First-principles data

the Si–Ge bond-breaking reaction in the etching of SiGe by aqueous HF₂⁻ with NH₄⁺, modeled by the SiH(OH)₂-GeH₃ cluster (associative route in 1 M pre-associated etchant with 3 extra explicit solvent waters) was studied in ωB97M-V/SMD//B3LYP-D4 (remark: this method missed its lab check; the change with temperature is unreliable; ωB97M-V's barriers for Ge and SiGe are far above those from measured etch rates), where its Gibbs free energy barrier at 80 °C (largest rise from the reactants or any preceding minimum) equals 63.8 kJ/mol and its log₁₀(k_TST/s⁻¹) per bond (80 °C, [preassociated etchant] = 1 M) equals 3.4. Within ωB97M-V/SMD//B3LYP-D4, the In–O scission reaction between H₃PO₄ and a water-solvated indium silicate cluster (In(OH)₂(H₂O)-OSi(OH)₃) (1 M etchant, 3 more waters treated explicitly, bond from the metal to the incoming group forms first) (remark: this method missed its lab check; the change with temperature is unreliable; the metal has fewer neighbors than in many solids, so may react far more easily than its film; the metal may hold too few waters; ωB97M-V's barriers on metals are below measured ones; forms with a further bridge, which can be much lower, were left out) is found to have a Gibbs free energy barrier at 80 °C (largest rise from the reactants or any preceding minimum) of 44.8 kJ/mol, a decadic logarithm of the Eyring–Polanyi rate per bond in s⁻¹ at 80 °C with etchant at 1 mol dm⁻³ of 6.2, a Gibbs free energy barrier at 160 °C (largest rise from the reactants or any preceding minimum) of 44.0 kJ/mol and a decadic logarithm of the Eyring–Polanyi rate per bond in s⁻¹ at 160 °C with etchant at 1 mol dm⁻³ of 7.6. the aqueous-phase attack of the OH⁻ ion that cleaves the Si–N bond of SiF₃-NHSiH₃ (a cluster representing silicon nitride) (without additional explicit water molecules, etchant 1 mol L⁻¹, associative route) was studied in ωB97M-V/SMD//B3LYP-D4 (remark: this method missed its lab check; the change with temperature is unreliable; with so few waters the barrier may be far off; ωB97M-V's Si-N barriers are far below those from measured etch rates), where its Gibbs free energy barrier at 80 °C (largest rise from the reactants or any preceding minimum) equals 117.8 kJ/mol and its decadic logarithm of the Eyring–Polanyi rate per bond in s⁻¹ at 80 °C with etchant at 1 mol dm⁻³ equals -4.6. the aqueous cleavage of the Si-O bond of SiF3-OSi(NH2)3 (a cluster model of silicon oxynitride) by water (helped by H3PO4) (3 further explicit waters, etchant at 1 mol/L, associative path) was studied in ωB97M-V/SMD//B3LYP-D4 (remark: this method missed its lab check; the change with temperature is unreliable; another of the molecules may react from a side branch more easily), where its Gibbs free energy barrier at 80 °C (largest rise from the reactants or any preceding minimum, including off-path minima) equals 42.8 kJ/mol, its decadic logarithm of the Eyring–Polanyi rate per bond in s⁻¹ at 80 °C with etchant at 1 mol dm⁻³ equals 6.5, its Gibbs free energy barrier at 160 °C (largest rise from the reactants or any preceding minimum, including off-path minima) equals 45.4 kJ/mol and its decadic logarithm of the Eyring–Polanyi rate per bond in s⁻¹ at 160 °C with etchant at 1 mol dm⁻³ equals 7.5. Within ωB97M-V/SMD//B3LYP-D4, the hydrolytic Si-O bond cleavage in SiH₂(SiH₃)-OH, representing silicon, by water in water (associative route in pure H₂O, 3 explicit waters in addition to the reactants) (remark: this method missed its lab check; the change with temperature is unreliable) is found to have a Gibbs free energy barrier at 80 °C (largest rise from the reactants or any preceding minimum) of 105.1 kJ/mol, a log10 of the pseudo-first-order Eyring rate constant per bond in s⁻¹ at 80 °C in pure water of -2.7, a Gibbs free energy barrier at 160 °C (largest rise from the reactants or any preceding minimum) of 119.0 kJ/mol and a log10 of the pseudo-first-order Eyring rate constant per bond in s⁻¹ at 160 °C in pure water of -1.4. Within ωB97M-V/SMD//B3LYP-D4, the aqueous-phase hydrolysis of the Ta-O linkage by H₃O⁺ in the TaO(OH)₂-OTaO(OH)₂ cluster representing Ta₂O₅ (2 extra explicit H2O, [etchant] = 1 M, hydrolysis pathway) (remark: this method missed its lab check; the change with temperature is unreliable; rough, as its top isn't a saddle; the metal has fewer neighbors than in many solids, so may react far more easily than its film; the metal may hold too few waters; ωB97M-V's barriers on metals are below measured ones; forms with a further bridge, which can be much lower, were left out) is found to have a Gibbs free energy barrier at 80 °C (largest rise from the reactants or any preceding minimum) of 56.0 kJ/mol, a decadic logarithm of the Eyring–Polanyi rate per bond in s⁻¹ at 80 °C with etchant at 1 mol dm⁻³ of 4.6, a Gibbs free energy barrier at 160 °C (largest rise from the reactants or any preceding minimum) of 56.4 kJ/mol and a decadic logarithm of the Eyring–Polanyi rate per bond in s⁻¹ at 160 °C with etchant at 1 mol dm⁻³ of 6.2. Si–Si oxidation by HO₂⁻(aq) in silicon modeled as the Si(SiH₃)(OH)₂-SiH₃ cluster (4 additional explicit water molecules, 1 M etchant, stepwise oxidation) was studied in ωB97M-V/SMD//B3LYP-D4 (remark: this method missed its lab check; the change with temperature is unreliable), where its Gibbs free energy barrier at 80 °C (largest rise from the reactants or any preceding minimum) equals 29.4 kJ/mol and its decadic logarithm of the Eyring–Polanyi rate per bond in s⁻¹ at 80 °C with etchant at 1 mol dm⁻³ equals 8.5. Within ωB97M-V/SMD//B3LYP-D4, the wet chemical oxidation of the Si-Ge bond in SiGe (cluster model Si(OH)₂F-GeH₃) by HO₂⁻ in water (3 additional explicit water molecules, 1 M etchant, stepwise oxidation) (remark: this method missed its lab check; the change with temperature is unreliable; the vibrations don't confirm a saddle; ωB97M-V's barriers for Ge and SiGe are far above those from measured etch rates) is found to have a Gibbs free energy barrier at 80 °C (largest rise from the reactants or any preceding minimum) of 34.0 kJ/mol and a decadic logarithm of the Eyring–Polanyi rate per bond in s⁻¹ at 80 °C with etchant at 1 mol dm⁻³ of 7.8. Within ωB97M-V/SMD//B3LYP-D4, the aqueous etch step in which acetic acid breaks the Ga-O bond of the Ga₂O₃ model cluster Ga(OH)₂(H₂O)-OGa(OH)₂(H₂O) (1 M etchant, 3 more waters treated explicitly, bond from the metal to the incoming group forms first) (remark: this method missed its lab check; the change with temperature is unreliable; the metal has fewer neighbors than in many solids, so may react far more easily than its film; the metal may hold too few waters; ωB97M-V's barriers on metals are below measured ones; forms with a further bridge, which can be much lower, were left out) is found to have a Gibbs free energy barrier at 80 °C (largest rise from the reactants or any preceding minimum) of 55.4 kJ/mol and a decadic logarithm of the Eyring–Polanyi rate per bond in s⁻¹ at 80 °C with etchant at 1 mol dm⁻³ of 4.7. Within ωB97M-V/SMD//B3LYP-D4, the aqueous oxidation of the Ge-H bond of GeH2(SiH3)-H (a cluster model of SiGe) by H2O2 with HCl (3 further explicit waters, etchant at 1 mol/L, its parts already together, one-step oxidation) (remark: this method missed its lab check; the change with temperature is unreliable; B3LYP-D4 and ωB97M-V disagree, so the saddle may be misplaced; probably too high, as this functional overestimates saddles with a long O-O bond; ωB97M-V's barriers for Ge and SiGe are far above those from measured etch rates) is found to have a Gibbs free energy barrier at 80 °C (largest rise from the reactants or any preceding minimum) of 137.6 kJ/mol and a log₁₀(k_TST/s⁻¹) per bond (80 °C, [preassociated etchant] = 1 M) of -7.5. Within ωB97M-V/SMD//B3LYP-D4, B–N bond cleavage in B(NH₂)(OH)–NHB(NH₂)₂ (cluster model of BN) by aqueous HF (explicit solvation by 3 further H2O, 1 mol dm⁻³ etchant, by an associative mechanism) (remark: this method missed its lab check; the change with temperature is unreliable; probably overstates the barrier, as another protonated group would leave first) is found to have a Gibbs free energy barrier at 80 °C (largest rise from the reactants or any preceding minimum) of 45.0 kJ/mol and a decadic logarithm of the Eyring–Polanyi rate per bond in s⁻¹ at 80 °C with etchant at 1 mol dm⁻³ of 6.2. the scission by aqueous OH⁻ of the Ge–N bond in a GeF₃-NH₂ cluster modeling the oxidized surface of germanium nitride (explicit solvation by 3 further H2O, 1 mol dm⁻³ etchant, by an associative mechanism) was studied in ωB97M-V/SMD//B3LYP-D4 (remark: this method missed its lab check; the change with temperature is unreliable), where its Gibbs free energy barrier at 80 °C (largest rise from the reactants or any preceding minimum) equals 48.8 kJ/mol and its decadic logarithm of the Eyring–Polanyi rate per bond in s⁻¹ at 80 °C with etchant at 1 mol dm⁻³ equals 5.7. the aqueous cleavage of the Si-O bond of Si(OH)F2-OH by H3PO4 with H3O⁺ (3 further explicit waters, etchant at 1 mol/L, its parts already together, associative path) was studied in ωB97M-V/SMD//B3LYP-D4 (remark: this method missed its lab check; the change with temperature is unreliable), where its Gibbs free energy barrier at 80 °C (largest rise from the reactants or any preceding minimum) equals 57.7 kJ/mol, its log₁₀(k_TST/s⁻¹) per bond (80 °C, [preassociated etchant] = 1 M) equals 4.3, its Gibbs free energy barrier at 160 °C (largest rise from the reactants or any preceding minimum) equals 75.6 kJ/mol and its log₁₀(k_TST/s⁻¹) per bond (160 °C, [preassociated etchant] = 1 M) equals 3.8. the aqueous cleavage of the Ge-Ge bond of Ge(OGeH3)3-GeH3 (a cluster model of germanium under its native oxide) by HF (explicit solvation by 3 further H2O, 1 mol dm⁻³ etchant, by an associative mechanism) was studied in ωB97M-V/SMD//B3LYP-D4 (remark: this method missed its lab check; the change with temperature is unreliable; ωB97M-V's barriers for Ge and SiGe are far above those from measured etch rates), where its Gibbs free energy barrier at 80 °C (largest rise from the reactants or any preceding minimum) equals 167.6 kJ/mol and its decadic logarithm of the Eyring–Polanyi rate per bond in s⁻¹ at 80 °C with etchant at 1 mol dm⁻³ equals -11.9. Within ωB97M-V/SMD//B3LYP-D4, aqueous-phase Si–O bond scission by H₃PO₄ + H₃O⁺ in the SiO₂ model cluster Si(OSiH₃)(OH)F-OSiH₃ (associative route in 1 M pre-associated etchant with 3 extra explicit solvent waters) (remark: this method missed its lab check; the change with temperature is unreliable) is found to have a Gibbs free energy barrier at 80 °C (largest rise from the reactants or any preceding minimum) of 82.4 kJ/mol, a log₁₀(k_TST/s⁻¹) per bond (80 °C, [preassociated etchant] = 1 M) of 0.7, a Gibbs free energy barrier at 160 °C (largest rise from the reactants or any preceding minimum) of 101.6 kJ/mol and a log₁₀(k_TST/s⁻¹) per bond (160 °C, [preassociated etchant] = 1 M) of 0.7. Within ωB97M-V/SMD//B3LYP-D4, the aqueous-phase attack of the HF₂⁻ ion that cleaves the Si–N bond of SiF₃-NHSiH₃ (a cluster representing silicon nitride) (explicit solvation by 2 further H2O, 1 mol dm⁻³ etchant, by an associative mechanism) (remark: this method missed its lab check; the change with temperature is unreliable; a deeper minimum may come first, from which it would be higher; ωB97M-V's Si-N barriers are far below those from measured etch rates) is found to have a Gibbs free energy barrier at 80 °C (largest rise from the reactants or any preceding minimum) of 29.3 kJ/mol and a decadic logarithm of the Eyring–Polanyi rate per bond in s⁻¹ at 80 °C with etchant at 1 mol dm⁻³ of 8.5. Within ωB97M-V/SMD//B3LYP-D4, aqueous Si-O scission with F⁻ as the etching species (Si(OH)₂F-OSi(OH)₃ cluster for SiO₂) (explicit solvation by 4 further H2O, 1 mol dm⁻³ etchant, by an associative mechanism) (remark: this method missed its lab check; the change with temperature is unreliable) is found to have a Gibbs free energy barrier at 80 °C (largest rise from the reactants or any preceding minimum) of 62.7 kJ/mol and a decadic logarithm of the Eyring–Polanyi rate per bond in s⁻¹ at 80 °C with etchant at 1 mol dm⁻³ of 3.6. silicon nitride Si-N scission by HF₂⁻ with NH₄⁺ (aqueous, cluster model Si(NH₂)F₂-N(SiH₃)₂) (associative route in 1 M pre-associated etchant with 3 extra explicit solvent waters) was studied in ωB97M-V/SMD//B3LYP-D4 (remark: this method missed its lab check; the change with temperature is unreliable; probably overstates the barrier, as another protonated group would leave first; ωB97M-V's Si-N barriers are far below those from measured etch rates), where its Gibbs free energy barrier at 80 °C (largest rise from the reactants or any preceding minimum) equals 42.9 kJ/mol and its log₁₀(k_TST/s⁻¹) per bond (80 °C, [preassociated etchant] = 1 M) equals 6.5.